Cu₃PtO₆ (R3) by HSE06 → maximum absolute site-projected moment within Cu spheres 1.03 Bohr magnetons, maximum absolute site-projected moment within O spheres 0.34 Bohr magnetons
Ca₃PbS₄ (Pmmm) by r²SCAN → n-type DOS effective mass 0.81 mₑ, effective density of states at the conduction band edge at 300 K 1.8e+19 per cm³, splitting between the lowest and second-lowest conduction bands 0.09 eV, hole effective mass mp* 0.39 mₑ, density-of-states mass md* for holes 0.48 mₑ, NV (300 K) 8.2e+18 per cm³
LiAg₂PO₄ (I4̄) by r²SCAN → EFG Vzz (O) 8.20 ×10²¹ V/m², η of the EFG at O 0.08, magnitude of e²qQ/h at the O site 5.08 MHz, O NQR frequency ν_NQR (highest line) 1.52 MHz
BaYBr5 (C2/c) by HSE06 → calculated minimum direct energy gap 4.63 eV, calculated band gap with SOC 4.55 eV
KFeTiS₃ (Cmcm) by r²SCAN → conduction-band effective mass along a 0.66 mₑ, electron m* (∥ c) 3.0 mₑ, electron effective mass along [010] 12 mₑ
VMoGaC (P63mc) by r²SCAN → n(V 3d) per atom summed over filled states 3.9, band center ε_3d − EF of occupied V states -2.75 eV, n(Mo 4d) per atom summed over filled states 5.2, band center ε_4d − EF of occupied Mo states -3.57 eV, n(Ga 4s) per atom summed over filled states 1.1, band center ε_4s − EF of occupied Ga states -6.86 eV
HfTaCr₄ (F4̄3m) by r²SCAN → shear elastic modulus 89.1 GPa, Young's modulus 237 GPa, Poisson's coefficient ν 0.33, ρ_calc 11.1 g/cm³, inverse volume compressibility 231 GPa, universal anisotropy 0.06
In(SO₄)(OH) (C2/c) by r2SCAN shifted to the HSE06 gap → refractive index n (λ → ∞) 1.63, clamped-ion dielectric permittivity ε(∞) 2.67, index of refraction n for 589 nm light 1.65, long-wavelength birefringence 0.019, 589 nm birefringence 0.017, reciprocal dispersive power 68